Simulation summary

Calculations on Hᵢ in arsenopyrite-type RuSbS with r²SCAN with HSE06 band edges yield a ZPL for capture of a valence-band hole (initial charge state 0) of 1.23 eV, a relaxation energy E_rel (hole capture, initial charge 0) of 0.24 eV, an average phonon energy for hole capture in charge state 0 of 46 meV, a Huang–Rhys factor (lower bound) for hole capture in the 0 charge state of 5.2, a classical nonradiative hole-trapping barrier (defect charge 0 before capture) of 1.04 eV and an emission peak energy for radiative hole capture in charge state 0 of 0.99 eV. Calculations on Zn_In in tetragonal CuMg₂InS₄ (I4̄2m, tetragonal) (defect formation energy minimized over growth conditions) with r²SCAN with HSE06 band edges (remark: further charges may be stable) yield a ΔHf (EF = E_VBM + Eg/2) of 0.46 eV. Calculations on interstitial Li in CrVO4-type InPO4 (Cmcm) (in the growth that favours it most) with r²SCAN with HSE06 band edges (remark: further charges may be stable) yield a ΔHf (EF = E_VBM + Eg/2) of -0.70 eV. Calculations on the (101) surface plane of stannite-type CFTSe (terminated by a half layer of Sn, with Se beneath) with DFT (r2SCAN) yield an average surface energy of 0.51 J/m^2 and a mean direction-averaged surface stress (tensile positive) of 0.5 N/m. Calculations on Be on Ga's site next to Be on Ga's site in zinc-blende GaSb (F-43m) with DFT (r2SCAN) yield a minimum computed energy of the pair at 6.13 Å relative to the pair at its shortest separation (total charge -2) of -0.09 eV. With hybrid DFT (HSE06), we obtain for the (101̄4) surface plane of rhombohedral GaZr₂(PO₄)₃ (R3̄c, rhombohedral) (ZrO₂-terminated, with O beneath, from the bulk band edges) an E_vac − E_VBM of 6.98 eV. Calculations on the (0001) surface plane of rhombohedral GaSiSe (R3̄m, rhombohedral) (Se-terminated, with Ga beneath, from the bulk band edges) with hybrid DFT (HSE06) yield an EA of 3.78 eV. With DFT (r2SCAN), we obtain for the (110) surface plane of antiperovskite Co₃InN (terminated by a half layer of Co, with CoInN beneath) an outward relaxation of surface Co atoms relative to the slab center of -0.30 Å. Calculations on manganese hopping between interstitial positions in polar orthorhombic hafnium oxide (neutral, unpaired electrons: 1) with hybrid DFT (HSE06) (remark: If the spin changes on the way, to 3 unpaired electrons, the barrier in r2SCAN could be as low as 1.61 eV; If the spin changes on the way, to 3 unpaired electrons, the barrier in HSE06 could be as low as 1.47 eV; this method missed its lab check) yield a migration energy barrier in the [0 0 1] direction of 2.31 eV. With r²SCAN with HSE06 band edges, we obtain for Mg_La in monoclinic La₂ScAlO₆ (P2₁/c, monoclinic) a (+/0) level relative to the valence band maximum of 0.74 eV, a donor ionization energy (+/0) of 5.17 eV, an acceptor ionization energy (0/−) of 0.83 eV and a (0/−) level's depth below the conduction band minimum of 5.08 eV. Calculations on S_Tl in orthorhombic TlTaS₃ (Pnma, orthorhombic) with r²SCAN with HSE06 band edges (remark: further charges may be stable) yield an unpaired-spin count for q = +3 of 0.00, an unpaired-spin count for q = +2 of 1 and an unpaired-spin count for q = +1 of 0.00. With hybrid DFT (HSE06), we obtain for the (100) surface plane of orthorhombic BaTb₂S₄ (Pnma, orthorhombic) (Ba-terminated, with S beneath, from the bulk band edges) (remark: 4f levels left out) an EA of 2.28 eV.